harmonic transition-state theory on r²SCAN+rVV10//rev-vdW-DF2 predicts that the reaction Cu(cod)* → Cu(cyclo[CCH2CH2CHCHCH2CH2CH])* + H* on Al-terminated θ-CuAl2(001) (cod: 1,5-cyclooctadiene) (remark: the same calculation in rev-vdW-DF2 missed its lab check on barriers) has a log₁₀ of the forward rate constant k<sub>f</sub> (s⁻¹) at 200 °C of 2.0, a log₁₀ of the forward rate constant k<sub>f</sub> (s⁻¹) at 300 °C of 4.0 and a log₁₀ of the forward rate constant k<sub>f</sub> (s⁻¹) at 400 °C of 5.5.
r²SCAN+rVV10 gives a free-standing HfO<sub>2</sub> slab (parent phase: monoclinic P21/c, orientation: (111), cation layers: 5) (with 4 × (O added as a peroxide) on each face per 49 Å² cell) (remark: not checked against measurements; rough) a triplet energy relative to the singlet of 3.4 eV.
r²SCAN ΔSCF on r²SCAN+rVV10 geometries predicts that a surface Co atom (bonded to 9 Co, and to N of the adsorbate; level with the adsorbate-free surface's top heavy atom) beside intact adsorbed pyrrole on bare Co(0001) (coverage 1.19 per nm²) (remark: its lab check passed, but had no case like this; its calibration, in a metal, may not carry over; about the mean of a spin-split line) has a Co 2p3/2 binding energy (referenced to the Fermi level, calibrated to one measured line) of 778.39 eV.
DD-PBE0 on HSE06 geometries gives the H<sub>i</sub>-V<sub>N</sub> complex in wurtzite GaN in P6<sub>3</sub>mc, no. 186 (charge +1, spin 1/2, about Cs symmetry) (remark: this charge is never the stable one) a summed spin population Σρ(Ga) of 0.52 electrons, a summed spin population Σρ(H) of 0.16 electrons and a summed spin population Σρ(N) of 0.33 electrons.
HSE06+rVV10 on r²SCAN+rVV10 geometries gives one Ir adatom on unsupported graphene with a double vacancy whose 4 dangling bonds are each capped by one H (remark: the same calculation in r2SCAN+rVV10 missed its lab check) a relative energy of the permeation transition state (reference: isolated atom) of -2.00 eV and an E<sub>TS</sub> for penetration vs. adatom on the pristine sheet of -0.82 eV.
rev-vdW-DF2//r²SCAN+rVV10 gives the reaction O-Hf(C5H5)2Cl* + H2O → O-Hf(C5H5)2(OH)* + HCl (co-reactant's ligand exchange; following O-H* + HfCp2Cl2 → O-Hf(C5H5)2Cl* + HCl; the grafted Hf is bonded to one O of the surface) on α-cristobalite SiO<sub>2</sub>(101) with 4.9 single Si-OH groups per nm² (1.63 nm² cell) (remark: r2SCAN+rVV10 missed its lab check on barriers; a higher saddle may lie on the way) a barrier height referenced to the adsorbed state of 1.12 eV, an energy of the transition state above the separated reactants of 0.44 eV, a reverse barrier from an intermediate of 0.47 eV and an overall kinetic barrier for reaction and desorption (largest cumulative climb between any state and a later one) of 1.18 eV.
RPBE//rev-vdW-DF2 predicts that CH<sub>3</sub>CC(a) → CH<sub>3</sub>C(a) + C(a) on TiAl(110) (γ phase, Al-terminated) has an E<sub>a</sub> from the adsorbed reactant of 1.30 eV.
harmonic transition-state theory on optB88-vdW//rev-vdW-DF2 gives the reaction N(CH3)2* + N2H4* → HN(CH3)2* + NH2NH* on N-terminated ε-TaN(10-11) (remark: the same calculation in rev-vdW-DF2 missed its lab check on barriers) a log10 of the site-normalized forward rate constant in s⁻¹ at unit coverages, 200 °C of 9.9, a log10 of the site-normalized forward rate constant in s⁻¹ at unit coverages, 300 °C of 10.3, a log10 of the site-normalized forward rate constant in s⁻¹ at unit coverages, 400 °C of 10.7 and a log10 of the reverse rate constant in s⁻¹ at 300 °C, per site at unit coverages of 5.5.
r²SCAN-D4//ωB97X-D3(BJ) gives the gas-phase ion-pair formation e⁻ + Ti(SiH3)(OMe)3 → Ti(OMe)3⁺ + SiH3⁻ + e⁻ (remark: not checked against measurements) a thermochemical threshold at 0 K of 7.23 eV.
optB88-vdW//r²SCAN+rVV10 predicts that the reaction HfCl4 → HfCl3* + Cl* at a full inhibitor layer of acetic acid (bound by AcOH → C2H3O* + O* + ½ H2; 3.9 per nm²), less one molecule per cell, on bare Mo(110) (1.54 nm² cell) (remark: not checked against measurements; from a constrained structure, not a true saddle) has a saddle-point energy relative to the isolated reactants of -2.44 eV and a shift of the transition-state energy by the inhibitor, inhibited less uninhibited surface, each at its best site of 0.32 eV.
r²SCAN + Boltzmann transport predicts that CsCl-type IrAl(110) exposed to 7.9 hydrogen atoms per nm², deposited randomly, post-deposition annealed (mean of 2 samples, 101 Å² surface cell) (remark: this method missed its lab check on pure metals; a wider cell would probably scatter more) has a 1 − p, with p the Fuchs specularity parameter (0 for specular reflection) of 0.423, a dρ/d(1/t) per surface in the thick-film limit, averaged over transport directions of 18.39 μΩ cm nm, a one surface's contribution to (ρ − ρ<sub>0</sub>)d in a thick film with current along [001] of 12.65 μΩ cm nm and a one surface's contribution to (ρ − ρ<sub>0</sub>)d in a thick film with current along [1-10] of 23.95 μΩ cm nm.
r²SCAN + T-matrix and Boltzmann transport predicts that K on Al's site in wurtzite AlN in P63mc (charge -2, no free-carrier scattering, 1e20 defects/cm³) (remark: this method missed its lab check on dopants that give free carriers; the defect's scattering is probably a little low) has an avg. phonon-defect relaxation rate 1/τ<sub>def</sub> (f = 2 THz) of 2.1 ns⁻¹, an avg. phonon-defect relaxation rate 1/τ<sub>def</sub> (f = 3 THz) of 31 ns⁻¹, an avg. phonon-defect relaxation rate 1/τ<sub>def</sub> (f = 4 THz) of 410 ns⁻¹, an avg. phonon-defect relaxation rate 1/τ<sub>def</sub> (f = 6 THz) of 130 ns⁻¹, an avg. phonon-defect relaxation rate 1/τ<sub>def</sub> (f = 8 THz) of 120 ns⁻¹ and an avg. phonon-defect relaxation rate 1/τ<sub>def</sub> (f = 12 THz) of 130 ns⁻¹.
ωB97M-V//r²SCAN+rVV10 predicts that the etch step CH3Cl(g) → CH3 (on 1 O) + Cl (on 1 Zr) (CH3Cl breaking its C-Cl bond) on clean m-ZrO<sub>2</sub>(-111) (1.33 nm² cell) (remark: not checked against measurements) has an E(TS) − E(adsorbed state) of 1.57 eV, a ΔE<sub>TS</sub> (relative to the separated reactants) of 0.79 eV, a reverse activation energy of 2.36 eV and an overall energy barrier (largest energy rise from any state to any later state) of 1.57 eV.
DFT (PBEsol) predicts that La-substituted wurtzite AlN (8.33% cation-site substitution) ((0001) film at +3% biaxial strain, one quasi-random Al44La4N48 cell, uniform polarization reversal through the layered hexagonal structure) (remark: not checked against measurements) has a switching barrier E<sub>b</sub> of 225.9 meV per formula unit, an energy difference between the reversed and initial states at fixed dopant positions of 0.8 meV per formula unit and a P<sub>s</sub> = ΔP/2 along the c axis of 111.2 μC/cm2.
harmonic transition-state theory on optB88-vdW//rev-vdW-DF2 predicts that the reaction CH3C(CH2)C(CH3)CH3* → dmbd* + H* on Ru(10-15) (dmbd: 2,3-dimethylbutadiene) (remark: the same calculation in rev-vdW-DF2 missed its lab check on barriers) has a log₁₀ of the forward rate constant k<sub>f</sub> (s⁻¹) at 200 °C of 12.8, a log₁₀ of the forward rate constant k<sub>f</sub> (s⁻¹) at 300 °C of 12.8, a log₁₀ of the forward rate constant k<sub>f</sub> (s⁻¹) at 400 °C of 12.9 and a log10 of the reverse rate constant in s⁻¹ at 300 °C, per site at unit coverages of 6.6.
r²SCAN+rVV10 gives HfCl4 adsorbed on a full inhibitor layer of 2,2,6,6-tetramethyl-3,5-heptanedione (enol) (bound by Hthd → C11H19O2* + ½ H2; 1.3 per nm²), less one molecule per cell, on bare W(110) slab (1.48 nm² cell) a minimum Cl(molecule)–W(surface) distance of 2.52 Å, a minimum Hf(molecule)–W(surface) distance of 2.75 Å, an elevation of the precursor's Hf above the highest non-hydrogen atom of the undisturbed layer of -2.0 Å and a net QTAIM (Bader) charge of the adsorbed species of -0.75 e.
r²SCAN+rVV10//rev-vdW-DF2 predicts that the reaction Rh(MeCp)(chd)* → Rh(cyclo[CH2CHCHCHCHCH])(MeCp)* + H* on Rh(111) (chd: 1,3-cyclohexadiene) (remark: the same calculation in rev-vdW-DF2 missed its lab check; the slab's lower magnetic state isn't used) has an E<sub>a</sub> from the adsorbed reactant of 0.77 eV and a transition-state energy relative to the gas-phase reactant of -0.96 eV.
rev-vdW-DF2 predicts that N substituting for Se in free-standing monolayer 2H-MoSe<sub>2</sub> (remark: such values missed their lab check) has a (+/0) level relative to the valence band maximum of -0.16 eV, a (+/0) level's depth below the conduction band minimum of 1.65 eV, a CTL (+1/0) w.r.t. vacuum of -5.69 eV, a (0/−) level relative to the valence band maximum of 0.71 eV, a (0/−) level's depth below the conduction band minimum of 0.78 eV and a CTL (0/-1) w.r.t. vacuum of -4.82 eV.
ωB97M-V//ωB97X-D3(BJ) gives the gas-phase dissociative electron attachment e⁻ + AlMe3 → AlMe2⁻ + CH3 (remark: not checked against measurements) a thermochemical threshold at 0 K of 2.70 eV.
r²SCAN + a Boltzmann size-effect model gives LuOs<sub>2</sub> in P6<sub>3</sub>/mmc, no. 194 ((10-10) top surface, current in that plane and perpendicular to [-12-10], single crystal with fully diffuse surfaces) (remark: not checked against measurements; its bulk resistivity comes from a calculation that missed its lab check; the mean free path is too short for Boltzmann transport to be reliable) a line resistivity at 295 K (5 nm CD, aspect ratio 1) of 54.7 uOhm cm, a line resistivity at 295 K (10 nm CD, aspect ratio 1) of 51.3 uOhm cm and a line resistivity at 295 K (20 nm CD, aspect ratio 1) of 49.6 uOhm cm.
DFT-LDA predicts that rutile-structured TiO<sub>2</sub> with 2 dysprosium substituted for titanium and 1 missing oxygen atom per 12 formula units (lowest arrangement found, stress-free, space group P1, the ideal rutile cell's axes a ≤ b) (remark: not checked against measurements; the rutile cell is partly reconstructed; the rutile cell can't hold a distortion that may lower it) has a lattice constant a of 4.589 Å, a b of 4.607 Å, a lattice constant c of 3.059 Å, a cell volume per formula unit of 32.26 Å³ and a maximum deviation from 90° of the angles between lattice vectors of 3.9 deg.
HSE06 on r²SCAN+rVV10 geometries predicts that scandium-doped GaN, rocksalt phase, doping level 37.5% of cation sites (stress-free, one quasi-random Ga30Sc18N48 cell) (remark: not checked against measurements) has a ΔE<sub>VBM</sub> with respect to the wurtzite phase (aligned at anion sites) of 0.68 eV and a CBM offset from the wurtzite phase with alignment at the anions of -0.27 eV.
transition-state theory on optB88-vdW//r²SCAN+rVV10 gives the reaction RuO4 → RuO4 (which only trades O with the surface, and is left with no bond to it) on a-MoO<sub>3</sub> with 4.1 OH/nm² (Mo native oxide model) (1.46 nm² cell, gas at 10 Pa) (remark: r2SCAN+rVV10 missed its lab check on sticking probabilities; a product has no bond to the surface, and might desorb; an upper limit; from a constrained structure, not a true saddle; one patch of a glass that a learned potential made; the product can fall back, so it assumes a further step that takes 1 s; with estimated vibrations) a log10 of the net turnover frequency in s⁻¹ at 150 °C, neglecting competing reactions of -6.6, a log10 of the net turnover frequency in s⁻¹ at 250 °C, neglecting competing reactions of -7.2, a log10 of the net turnover frequency in s⁻¹ at 350 °C, neglecting competing reactions of -7.9 and a log10 of the net turnover frequency in s⁻¹ at 450 °C, neglecting competing reactions of -8.4.
hybrid DFT (HSE06) gives the Mg<sub>Te</sub> defect in paratellurite (TeO<sub>2</sub>) a nearest-neighbor Mg-O distance (charge state 0) of 1.97 Å, a Mg off-site displacement, q = 0 of 0.27 Å, a nearest-neighbor Mg-O distance (charge state -2) of 1.93 Å and a Mg off-site displacement, q = -2 of 0.24 Å.
ωB97M-V//r²SCAN+rVV10 predicts that the reaction Al* + F* + Al(CH3)3(g) → Al(CH3)* + AlF(CH3)2(g) at a top Al atom (originally bonded to 3 O and 3 F) on fluorinated α-Al<sub>2</sub>O<sub>3</sub>(0001) with 15.3 F/nm² (1.37 nm² cell) (remark: not checked against measurements) has a reaction energy of ligand uptake of 0.79 eV.
r²SCAN+rVV10 predicts that P(NMe2)3 adsorbed on bare Cu(111) (coverage 1.14 per nm², intact) has a length of the shortest adsorbate-to-surface P-Cu bond of 2.30 Å and a largest adsorption-induced change in P-N bond length of -0.029 Å.
HSE06 on r²SCAN geometries predicts that an O atom (bonded to 4 In; 2.82 Å from the defect) at interstitial H (charge +1; as a hydroxyl; nearest metals Ga at 2.4 Å, In at 2.6 Å, In at 2.6 Å, Zn at 2.7 Å and In at 2.8 Å) in amorphous indium gallium zinc oxide with an atomic ratio of In:Ga:Zn = 3:1:2 (remark: such values missed their lab check; a learned potential made the glass) has a C_Q (e²qQ/h) of ¹⁷O of 2.89 MHz.
optB88-vdW//rev-vdW-DF2 gives the reaction CHCHCHCHC* → CCHCHCHC* + H* on Ni/Si-terminated NiSi(010) (axes b < a < c) (remark: not checked against measurements; the surface itself rearranges) a ΔE<sub>r</sub> (each adsorbed species calculated separately) of 0.83 eV.
HISS gives a vacancy of O next to interstitial H in bixbyite In2O3 in Ia-3 (net spin 1 μB at charge +2 and 0 μB at charge +1, in a metastable form at charge +2) (remark: one charge is never the lowest (negative U); the pair isn't bound at some charges; from an extrapolated curve; such values missed their lab check) a Franck–Condon shift d<sub>FC</sub> in charge state +1, from the geometry of charge state +2 of 1.65 eV.
RPBE + harmonic transition-state theory on rescaled rev-vdW-DF2 geometries and vibrations predicts that Cl in-diffusion at Si-terminated NiSi<sub>2</sub>(111) (2.0 Cl atoms/nm², from its most stable site up to 2.58 Å deep to that 2.58 to 5.16 Å deep) (remark: not checked against measurements; a host atom moved far off its site; metastable, as a structure with a displaced host atom lies over 1 eV lower; a whole plane shifted sideways, so it may depend on the slab's size) has a log₁₀ rate constant (s⁻¹) at 200 °C of 2.1, a log₁₀ rate constant (s⁻¹) at 300 °C of 4.0 and a log₁₀ rate constant (s⁻¹) at 400 °C of 5.3.
DFT (r2SCAN) gives the 24 Zn atoms in underdense amorphous InGaZnO<sub>4</sub> of density 5.53 g/cm³ (defect-free, quenched sample 5) (remark: not checked against measurements; a learned potential made the glass) a mean Zn 1s core-level binding-energy shift in the initial-state approximation for the 16 sites bonded to 4 O, with respect to the mean of all Zn sites of 0.02 eV and a mean Zn 1s core-level binding-energy shift in the initial-state approximation for the 6 sites bonded to 5 O, with respect to the mean of all Zn sites of -0.12 eV.
B2GP-PLYP-D3(BJ)//ωB97X-D3(BJ) predicts that the gas-phase dissociation SnCl4(thf) → SnCl3(thf) + Cl (thf: tetrahydrofuran) (remark: not checked against measurements) has a ΔE<sub>diss</sub>(0 K) of 3.39 eV.